Computed values

We ran r²SCAN+rVV10 with HSE06 band edges on a Te antisite on the Cd site (Te(Cd)) in Cd4STe3 [Pmm2, No. 25] (site 1a at 0 0 0, in the growth that favours it most) and found that its formation energy with the Fermi level at midgap is 1.63 eV. We ran DFT-r2SCAN on a substitutionally disordered alloy of MoIr0.733Rh0.267 [Pmma, No. 51] and found that its ΔHf is -0.30 eV atom⁻¹. When At2ClGd [C2/m, No. 12] is calculated with r²SCAN+rVV10, the electron affinity (EA) of a single layer is 4.02 eV, the layer thickness z_max − z_min from atomic coordinates is 3.77 Å, the repeat distance per layer in the bulk is 7.09 Å and the distance of closest approach between atoms of different layers is 4.17 Å. We ran r²SCAN+rVV10 on an α-As2Se3(021) slab (terminated by 2 Se, with As beneath) and found that its E_surf is 0.37 J/m2. We ran DFT-r2SCAN on the (112) surface of YAu2GaAl [P4/nmm] (ending in AuGa over Y2Au2Al2) and found that its E_surf is 1.13 J/m2. We ran r²SCAN+rVV10 on a GdRbS2(10-14) slab [R-3m, No. 166] (S-terminated, with RbGd beneath, from the bulk band edges) and found that its E_vac − E_CBM is 2.26 eV. We ran r²SCAN+rVV10 with HSE06 band edges on H in an interstitial position (H(i)) in CdHgSSe [R3m, No. 160] (in the growth that favours it most) and found that its formation energy with the Fermi level at midgap is 0.77 eV. When a F5GaMg(010) slab [C2221, No. 20] (terminated by 2 F, with Mg beneath, from the bulk band edges) is calculated with DFT-r2SCAN, the ionisation energy is 8.28 eV. We ran DFT-r2SCAN on a B2Eu2GeO8(001) slab [Pbcn, No. 60] (B-terminated, with a half-occupied layer of Ge, 2 O and O beneath, from the bulk band edges) and found that its E_vac − E_CBM is 6.65 eV. We ran DFT-HSE06 on an O7Sc2Zr2(111) slab [C2/m, No. 12] (O-terminated, with O and Sc beneath, from the bulk band edges) and found that its ionisation energy is 7.43 eV. We ran r²SCAN with HSE06 band edges on F substituting for O (F(O)) in Li4Nb3O12Ta [R3, No. 146] (site 9b at 0.01 0.38 0.47) (remark: further charges may be stable) and found that its unpaired electron number in the q = +1 state is 0.00 and its unpaired electron number in the q = 0 state is 1. When an AlPt2Sr(0001) slab [R-3m, No. 166] (Al-terminated, with Sr beneath and, on the other side, Sr-terminated, with 3 Pt beneath) is calculated with DFT-r2SCAN, the surface energy γ̄ (mean of top and bottom surfaces) is 0.97 J/m2 and the average tensile surface stress (τ11 + τ22)/2 is 1.8 N/m.